Calculated properties

When a Zn atom (bonded to 4 O; 3.76 Å from the defect) at interstitial H (charge +1; as a hydroxyl; nearest metals Zn at 2.2 Å, Zn at 2.3 Å, Zn at 2.5 Å, Zn at 2.7 Å and Zn at 2.7 Å) in a-In-Zn-O (cation ratio In:Zn = 1:3) is calculated with LAK on r²SCAN geometries (remark: such values missed their lab check; a learned potential made the glass), the nuclear quadrupole coupling constant C_Q of ⁶⁷Zn is 18.5 MHz.
We ran CCSD(T)//ωB97X-D3(BJ) on the gas-phase dissociative electron attachment e⁻ + SiCpMe3 → SiMe3 + Cp⁻ (remark: not checked against measurements) and found that its reaction threshold energy from thermochemistry at 0 K is 1.49 eV.
We ran HISS on oxygen-site nitrogen next to hafnium-site tantalum (N_O–Ta_Hf) in monoclinic hafnium oxide (O site type: 4 × Hf at mean 2.20 Å, spin polarization 1 μB at q = +1 and 0 μB at q = 0, metastable minimum used for q = +1) (remark: one charge is never the lowest (negative U); such values missed their lab check) and found that its vertical emission energy for radiative electron capture at charge state +1 is 3.33 eV and its vertical photoionization energy for electron emission from charge state 0 is 6.07 eV.
We ran HSE06 ΔSCF on r²SCAN geometries on an O atom (neighbours Ga at 2.00 Å (which has 4 O), Ga at 2.01 Å (6 O), In at 2.18 Å (5 O), In at 2.22 Å (5 O); 2.34 Å from the defect) at interstitial H (charge -1; as H on metal; nearest metals Ga at 1.8 Å, In at 1.9 Å, Ga at 2.5 Å, Ga at 2.9 Å and Ga at 3.1 Å) in a-In-Ga-O (cation ratio In:Ga = 2:1) (remark: not checked against measurements; a learned potential made the glass; usually not the lowest form at this charge; without the cell's charged background, about 0.2 eV higher per unit of positive charge) and found that its O 1s core-level binding energy shift relative to the O average in the defect-free film is -0.24 eV.
When the etch step I2(g) → I (on a further Si) + I (on a further Si), with the surface's Si-Si parted, and Si-H formed (the first reaction of I2 near the Si-Si back bond of (*Si)3SiI) on Si(111) with a single hydrogen atom chemisorbed on each first-layer silicon atom (lateral cell size: 1.15 nm²) is calculated with r²SCAN+rVV10 (remark: not checked against measurements), the E_ads = E(surface + reactant) − E(surface) − E(reactant) is -0.36 eV and the ΔE (separated reactants → product) is 0.34 eV.
When interstitial fluorine (F_i) in low quartz (silica) (total magnetic moment 0 μB for q = +1 and 1 μB for q = 0, metastable configuration at q = 0) is calculated with DD-r²SCAN (remark: the same atoms are lower as another defect), the (+1/0) charge transition level above the VBM is 2.49 eV and the (+1/0) charge transition level below the CBM is 8.09 eV.
We ran PBEsol on HSE06 geometries on tin-site aluminum next to tin-site gallium (Al_Sn–Ga_Sn) in cassiterite (tin dioxide) (charge -1, spin 1/2, about Cs symmetry, nucleus: Sn with 6 O at 2.06 to 2.10 Å, 3.69 Å from the atom with the most spin) (remark: the isotropic part lacks core polarization) and found that its isotropic component of the tin-119 hyperfine tensor is 33.4 MHz and its A_dip(¹¹⁹Sn) (A∥ = A_iso + 2A_dip) is -0.33 MHz.
When an O atom (bonded to 3 Ga at 1.87 to 1.92 Å) (the higher in coupling of 2 such) in Ga2O3 in the amorphous state (defect-free, melt-quenched sample 8) is calculated with LAK on r²SCAN geometries (remark: such values missed their lab check; a learned potential made the glass), the electric quadrupole coupling constant C_Q of the O-17 nucleus is 6.05 MHz.
We ran ωB97M-V//r²SCAN+rVV10 on Zr(NEtMe)4 adsorbed on hydroxylated wurtzite ZnO(0001), with 5.6 bridging OH per nm² (coverage 0.69 per nm², intact) (remark: not checked against measurements; partly dissociated, with a bond stretched by over 18%; the slab has an unscreened polarization field; a bond of the surface opens) and found that its binding energy to the surface (negative if bound) is -2.98 eV.
We ran LAK on r²SCAN geometries on an O atom (bonded to 3 Ga; 1.98 Å from the defect) at an O vacancy with two H 4.2 and 7.2 Å away (charge +2; as one H on metal and a hydroxyl; the missing O was bonded to 3 Ga; the metals nearest to the vacant site are Ga at 1.9 Å, Ga at 2.2 Å, Ga at 2.3 Å, Ga at 3.0 Å and Ga at 3.0 Å) in a-In-Ga-O (cation ratio In:Ga = 1:5) (remark: such values missed their lab check; a learned potential made the glass) and found that its electric quadrupole coupling constant C_Q of the O-17 nucleus is 5.59 MHz.
We ran HSE on silicon-site mercury (Hg_Si) in 4H-silicon carbide in P63mc (4H polytype, charge -1, spin 1/2, on the hexagonal site of Si, about C1 symmetry, nucleus: Si with 4 C at 1.84 to 1.90 Å, 1.84 Å from the atom with the most spin, mean of 2 alike) (remark: the isotropic part lacks core polarization) and found that its ²⁹Si A-tensor principal component of least magnitude is 20.4 MHz, its median-magnitude eigenvalue of A(²⁹Si) is 21.0 MHz and its ²⁹Si principal hyperfine coupling constant of largest magnitude is 21.3 MHz.
We ran r²SCAN+rVV10//rev-vdW-DF2 on O2 adsorbed on the Ru(10-15) surface with 1.8 preadsorbed Cp ligands per nm² (periodic surface cell of 1.69 square nanometres) (remark: the same calculation in rev-vdW-DF2 missed its lab check on clean surfaces; the program warned about an electronic state; an adsorbed state may be short-lived; only a state on top of the layer, and a chemisorbed one may have been missed; it may split as it lands) and found that its ΔE_ads (negative for stable adsorption) is -0.22 eV.
When randomly distributed substitutional V on Mo sites in cubic molybdenum in Im-3m (defect-to-lattice-site ratio 6.0:100) is calculated with GGA-PBEsol, the N(E_F) is 0.52 states/(eV atom).
When an ordered monolayer of the carboxylic acid C12H24O2 (R-COOH → RCOO* + H*, R = undecyl, H* on a surface anion) on clean (-111) surface of monoclinic ZrO2 is calculated with BEEF-vdW on rev-vdW-DF2 geometries (remark: this kind of calculation missed its lab check), the most favorable packing density by energy per molecule (2.25 or 4.51) is 2.25 molecules/nm².
We ran r²SCAN on Mg-doped polar orthorhombic HfO2 (Pca2₁) with Mg on 6.25% of cation sites and charge-compensating vacancies on 3.12% of O sites ((001) epitaxial film, biaxial strain of -2%, alloy modelled by one Hf30Mg2O62 SQS, spatially uniform switching by oxygen transit through the metal planes, via Pbcm) (remark: the same calculation in r2SCAN+rVV10 missed its lab check; real films switch at far lower fields) and found that its intrinsic switching field from the maximum slope of the energy path, forward is 27.2 MV/cm and its intrinsic coercive field for backward switching, from the steepest slope of the energy path is 16.4 MV/cm.
We ran r²SCAN+rVV10 on a single Mn adatom on Rh(111) (unreacted with the surface) (remark: this method missed its lab check; the slab's magnetism may be an artefact) and found that its atomic binding energy to the surface, referenced to the atom in vacuum (positive if bound) is 3.72 eV.